Crystal; Symmetry; Case; Theory; Result
AgLi₃H₄Se₂S₂; P2; m/n superlattice, m = 2, n = 2; DFT-PBEsol; mean electron mass 0.40 electron masses
MgCaPN₃; Cm; m/n superlattice, m = 1, n = 1; HSE06+BSE; "binding energy of the lowest direct exciton 0.551 eV; reflectance at 589 nm 13.99 %; refractive index at 589 nm 2.195"